Computed values

When Zn3InGaO6 in Cm is calculated with r2SCAN, the hole mass (along b) is 5.7 m_e and the hole mass (along a) is 6.1 m_e.
We ran r2SCAN on Pd3Ag2As2 in #12 and found that its mean interband ε2 from 800 to 2500 nm is 38.
When CsCl-type LuZn is calculated with r2SCAN, the mean Bader charge (Lu) is 1.41 e and the mean Bader charge (Zn) is -1.41 e.
We ran r2SCAN on Pd8As2S in #12 and found that its formation energy is -0.29 eV/atom.
When YNi5Sb3 in #63 is calculated with r2SCAN, the mean Bader charge (Y) is 1.69 e, the mean Bader charge (Ni) is -0.22 e and the mean Bader charge (Sb) is -0.19 e.
When Li2AuVO2 in #164 is calculated with r2SCAN, the formation energy is -1.84 eV/atom.
We ran r2SCAN + spin-orbit coupling on LiPbF3 in #161 and found that its valence spin splitting is 3 meV, its valence spin splitting coefficient α is 0.15 eV Å, its conduction spin splitting is 8 meV and its conduction spin splitting coefficient α is 0.16 eV Å.
When LaNb6Sn6 in #71 is calculated with r2SCAN, the electrons per atom (filled shells, La 5d) is 2.4, the band centre from the Fermi level (filled shells, La 5d) is -2.12 eV, the electrons per atom (filled shells, La 4f) is 0.1, the band centre from the Fermi level (filled shells, La 4f) is -1.54 eV, the electrons per atom (filled shells, Nb 4d) is 4.3 and the band centre from the Fermi level (filled shells, Nb 4d) is -1.87 eV.
We ran r2SCAN on LaAu2Ge3 in #139 and found that its wavelength (dip in reflectance) is 650 nm and its reflectance (dip in reflectance) is 51 %.
When KCe2Te6 in #38 is calculated with r2SCAN+rVV10, the magnetic moment is 0.00 μB/atom.
When KTlS in P21/m is calculated with r2SCAN+rVV10, the formation energy is -0.88 eV/atom.
When alpha-Pb3V2O8 in C2 is calculated with r2SCAN, the gap slope with pressure is -27.5 meV/GPa, the theoretical gap slope with log volume is 1.00 eV, the theoretical least direct gap slope with log volume is 1.00 eV and the hydrostatic bulk modulus is 36.5 GPa.